DFT results

indium monotelluride (Fm-3m), Se substitutional on Te, site fraction 1/16 | PET-OMat-S (machine-learned potential) | substitution energy E_sub: -0.16 eV
Sn2GeSi (I212121), Bi substituting for Sn (next to 2 Ge and 2 Sn), 1 in 16 | DFT (r2SCAN) (remark: doubtful) | substitution energy E_sub: 0.61 eV
B3 beryllium selenide, Au substitutional on Be, site fraction 1/27 | OFR2 (remark: doubtful: it includes the strain energy of another functional's geometry) | substitution energy E_sub: 3.11 eV
stannite-type CZGS, Re substitutional on Zn, site fraction 1/5 | hybrid DFT (HSE06) (remark: doubtful: it includes the strain energy of another functional's geometry) | substitution energy E_sub: 4.36 eV
Y8Sb3Te4S (R-3m), Ge substituting for Sb, 1 in 6 | DFT-PBEsol | substitution energy E_sub: 0.05 eV
cubic spinel CuRh2O4, S substitutional on O, site fraction 1/16 | DFT (r2SCAN) (remark: doubtful: the cells may differ in a second way, such as a distortion that only some of them made, so their differences needn't come from the stated change) | substitution energy E_sub: 1.06 eV
Ti3CrC4 (R-3m), Mo substitutional on Ti (site 2 of 2), site fraction 1/12 | hybrid DFT (HSE06) (remark: doubtful) | substitution energy E_sub: 1.39 eV
GST124 (R-3m), P substitutional on Te (next to 3 Ge and 3 Te), site fraction 1/16 | revTPSS (remark: doubtful: it includes the strain energy of another functional's geometry) | substitution energy E_sub: 0.80 eV
Ba3Sn2O7 (I4/mmm), Hf substituting for Sn, 1 in 4 | DFT (r2SCAN) (remark: doubtful) | substitution energy E_sub: -5.97 eV
stannite-type Cu2ZnGeTe4, Ga substitutional on Cu, site fraction 1/8 | DFT (r2SCAN) | substitution energy E_sub: 0.53 eV
Zr2N (I41/amd), O substitutional on N, site fraction 1/10 | DFT-PBEsol | substitution energy E_sub: -1.57 eV
V6PtIn (Pm-3), Pd substitutional on Pt, site fraction 1/4 | PET-OMAD-S (machine-learned potential) | substitution energy E_sub: 1.18 eV
Ca2LaFeO6 (R-3), Mn substitutional on Fe, site fraction 1/4 | r²SCAN+rVV10 (remark: not the ground state) | substitution energy E_sub: -0.85 eV
wurtzite beryllia, Si substitutional on Be, site fraction 1/24 | DFT-PBEsol | substitution energy E_sub: 6.84 eV
Rb2MnSe2 (Ibam), K substitutional on Rb, site fraction 1/12 | DFT (r2SCAN) (remark: not the ground state) | substitution energy E_sub: 0.03 eV
Pd2AuCu9 (P4/mmm), Pt substitutional on Cu (site 2 of 4), site fraction 1/36 | DFT (r2SCAN) | substitution energy E_sub: -0.12 eV
FeCo2Ga (Fm-3m), Cd substituting for Fe, 1 in 8 | r²SCAN+rVV10 | substitution energy E_sub: 2.50 eV
ZnPbTi4N2 (P-6m2), Co substitutional on Ti (site 2 of 2), site fraction 1/16 | r²SCAN+rVV10 | substitution energy E_sub: 2.76 eV
Ni6InSn (P4/mmm), Fe substitutional on Ni (next to 2 In, 8 Ni and 2 Sn), site fraction 1/24 | DFT (r2SCAN) | substitution energy E_sub: 0.22 eV
Heusler NbNi2Ga, Ta substitutional on Nb, site fraction 1/8 | PET-OMat-S (machine-learned potential) | substitution energy E_sub: -0.10 eV
ZrTaS2Te2 (P3m1), Nb substitutional on Ta, site fraction 1/4 | DFT (LDA) (remark: doubtful: it includes the strain energy of another functional's geometry) | substitution energy E_sub: -0.20 eV
TiCoGe (P31m), Mo substitutional on Ge (next to 3 Co and 6 Ti), site fraction 1/9 | DFT (r2SCAN) (remark: doubtful: the reference from which the result counts may be unsound) | substitution energy E_sub: 3.24 eV
Cd5ZnS6 (P31m), Br substitutional on S (site 1 of 3), site fraction 1/18 | DFT (r2SCAN) (remark: doubtful) | substitution energy E_sub: 1.18 eV
Ta2NbSiC4 (P3m1), Ge substitutional on C (next to 1 Nb and 3 Ta), site fraction 1/16 | DFT-PBEsol | substitution energy E_sub: 2.20 eV